According to PBEsol, Ba2AuAs [Fm-3m, no. 225] has a volume per atom of 30 A^3/atom. According to optB88-vdW, SnSeS4 [P2/m, no. 10] (P = 4 GPa) (remark: without LO-TO splitting) has a top zone-centre optical mode of 332 cm^-1. According to r2SCAN+D3(BJ), SrO4I2 [Ccce, no. 68] has a lowest ω_opt(Γ) (< 0 if imaginary) of 28.45 cm^-1. At the MACE-MPA-0 (machine-learned potential) level, LiReO4 [I-4] (remark: doubtful) shows a formation energy of -2.0 eV atom⁻¹. When LiReO4 (phase not stated) is measured, the formation enthalpy is -253.4 kcal/mol (298 K). According to rigid-ion Morse (force field), CaZn7O8 [P3m1] has an incompressibility of 133 GPa. At the PBEsol level, Pt3Au6ZnHg2 [Cmm2, no. 35] (under biaxial strain of +2% in the (100) plane, other dimensions fixed) shows a density of states within about 0.4 eV of the Fermi energy of 0.330 states/eV per atom, a strain energy of 13.09 meV per atom and a half-trace of the in-plane stress tensor (compression negative) of 5.844 GPa. According to r²SCAN, LiNbO3-type lithium metatantalate ((10-10) in-plane biaxial strain of -1.6%) has a unit-cell edge length c of 13.58 Å, a ρ_calc of 7.622 g cm⁻³, an avg. NN distance rNN of 1.923 Å, a shortest O–neighbor distance in the first coordination shell of 1.901 Å, a maximum distance from O to its first-shell neighbors of 2.283 Å and a strain component in the direction normal to (10-10) of 0.985 %. As measured, unstrained LiTaO3 (R3c) has a = 5.154, c = 13.781 Å (single crystal, 298 K, congruent composition). As measured, unstrained LiTaO3 (trigonal, R3c) has a density of 7.451 g/cm³ (293 K). At the r2SCAN+SOC level, VPd3 [Pm-3m, no. 221] (ε_[111] = +1.5%, uniaxial) (remark: not the ground state) shows a density of states within about 0.2 eV of the Fermi energy of 1.093 states/eV per atom, a largest atomic spin magnetic moment of 1.623 μB and a maximum absolute site-resolved orbital moment m_orb of 0.024 μB.